Simulation summary

Sr2CuGe (P2_1/m) by r²SCAN => elastic constant C46 -0.9 GPa
Fe4Rh3Pd (P4/mmm) by r²SCAN => number of electrons in occupied 3d states per Fe atom 6.4, barycentre of the filled part of the Fe 3d band referenced to the Fermi energy -3.83 eV, number of electrons in occupied 4d states per Rh atom 8.4, barycentre of the filled part of the Rh 4d band referenced to the Fermi energy -3.21 eV, number of electrons in occupied 4d states per Pd atom 9.4, barycentre of the filled part of the Pd 4d band referenced to the Fermi energy -3.74 eV
ScHfPtCu (F-43m) by r²SCAN => Im ε_inter at ħω = 0.5 eV 113, Im ε_inter at ħω = 0.75 eV 50, Im ε_inter at ħω = 1 eV 35, Im ε_inter at ħω = 1.25 eV 16, Im ε_inter at ħω = 1.5 eV 11, Im ε_inter at ħω = 2 eV 6.4
Sr2Cu3As4 (P-4m2) by r²SCAN => mean net atomic charge of Sr from Bader analysis 1.42 e, mean net atomic charge of Cu from Bader analysis 0.09 e, mean net atomic charge of As from Bader analysis -0.78 e
TaFe3B2 (P6/mmm) by r²SCAN => mean Ta Bader volume 13.4 Å3, mean Fe Bader volume 10.2 Å3, mean B Bader volume 8.7 Å3
In2SiSe3 (P-1) by r²SCAN+rVV10 => number of electrons in occupied 5s states per In atom 1.7, occupied In 5s band centre relative to the VBM -3.93 eV, number of electrons in occupied 5p states per In atom 1.2, number of electrons in occupied 3p states per Si atom 2.3, number of electrons in occupied 4p states per Se atom 4.4, occupied Se 4p band centre relative to the VBM -3.59 eV
Li4Sn3O8 (R-3m) by r²SCAN => splitting of the top two valence bands 0.00 eV
ScNiPtZn (F-43m) by r²SCAN => number of electrons in occupied 3d states per Zn atom 10, barycentre of the filled part of the Zn 3d band referenced to the Fermi energy -7.31 eV